DFT results

Within hybrid DFT (HSE06), Heusler VNi2Ga is found to have a density of states within about 0.4 eV of the Fermi level of 0.489 states/eV per atom.
A slab cut parallel to the (110) plane of Al1 Ir2 W1 (about 10 Å thick) was studied in DFT (PBEsol), where its lattice constant a equals 4.001 Å, its lattice constant b equals 7.012 Å, its mean distance to the nearest neighbour equals 2.570 Å and its height between the outermost atoms equals 8.590 Å.
A (110) slab of cubic Pd1 Ti1 Zn2 (space group F-43m) (4.3 Å film) was studied in DFT (PBEsol), where its surface energy equals 1.6 J/m².
Within DFT (r2SCAN), the point defect Ru(Fe) in tetragonal Fe4 P2 Sc1 (space group P42/mnm) (1 in 16) is found to have a substitution energy of -0.1 eV.
Within PBEsol+DMFT, tetragonal B2 Fe1 Mn2 (space group P4/mbm) is found to have a largest lasting moment of a d shell in the paramagnet of 0.998 μB, a largest instantaneous moment of a d shell of 2.131 μB and a mass enhancement of the quasiparticles of 2.575.
Within rVV10, a free-standing 2D crystal of monoclinic Br6 Re1 Tl2 (space group C2/m) (2 layers) (remark: not the ground state) is found to have an ionization potential of 5.7 eV.
A (110) slab of tetragonal N5 Nb2 Ti2 Zr1 (space group I4mm) (6.5 Å film) was studied in DFT (PBEsol) (remark: doubtful), where its density of states within about 0.2 eV of the Fermi level equals 0.438 states/eV per atom.
Within EAM (force field), a (11-20) slab of trigonal Al3 Co2 Ni1 (space group P3m1) (5.4 Å film) is found to have a surface energy of 2.4 J/m².
Within DFT (LDA), a slab cut parallel to the (110) plane of Cu1 Sr2 (about 8 Å thick) is found to have a work function of 2.8 eV.
Within DFT (LDA), the (100) surface of WSi2C3 (space group I-4m2) (9.3 Å film) is found to have a work function of 5.3 eV.
A (010) slab of orthorhombic Cu1 Fe2 S3 (space group Pnma) (9.6 Å film) was studied in PET-OMAD-S (machine-learned potential), where its surface energy equals 0.8 J/m².
Within rMS-RPBEl, a (110) film of Mg2Rh (about 11 Å thick, with In for the outermost Mg) is found to have a computed band gap of 0.0 eV.